Calculated properties

B1WC predicts that a Pd(Mo) center in scheelite-type calcium molybdenum oxide [I4₁/a] (site fraction 1/4) has a calculated energy gap between occupied and unoccupied states of 2.135 eV.
PBEsol+U predicts that MgTiNi2Sb2 [I-42d] has a calculated energy gap between occupied and unoccupied states of 0.105 eV.